Calculated properties

r2SCAN+U run on BaLaFe2O5 [P4/mmm] finished: magnetic moment = 0.0 μB/atom
r²SCAN run on Sr3MoON3F [R3m] finished: magnetic moment = 0.0 μB/atom